Simulation summary

formula, symmetry, case, theory, result
Pt₄Co₂CuFe₂, C2/m, -, GAM, electronic density of states near the Fermi level (within about 0.4 eV) 0.883 states/eV per atom; spin polarisation in the vicinity of the Fermi level -64.26 %; max. atomic spin moment ms 3.052 μB
Ba5Sn2Bi, Fmmm, -, HSE06, electronic density of states near the Fermi level (within about 0.4 eV) 0.372 states/eV per atom
NbS, P3m1, "Bi substituting for Nb, 1 in 18", rev-vdW-DF2, electronic density of states near the Fermi level (within about 0.4 eV) 0.629 states/eV per atom
B₃NPAs, Cm, "neutral B vacancy (next to 2 N), 24 atoms/cell", HSE06, electronic density of states near the Fermi level (within about 0.4 eV) 0.122 states/eV per atom
A15 niobium-tin, Pm-3n, -, HSE06, electronic density of states near the Fermi level (within about 0.4 eV) 0.969 states/eV per atom
NiO (nickel oxide), P4₂/mmc, -, r2SCAN+rVV10, electronic density of states near the Fermi level (within about 0.4 eV) 0.350 states/eV per atom
NiRh₂Sc, P4/mmm, "substitutional Cu on the Ni site, on 1 of 8 sublattice sites", HISS, electronic density of states near the Fermi level (within about 0.4 eV) 0.651 states/eV per atom
Mo₃TiSe₈, Pmm2, -, HSE12, electronic density of states near the Fermi level (within about 0.4 eV) 0.167 states/eV per atom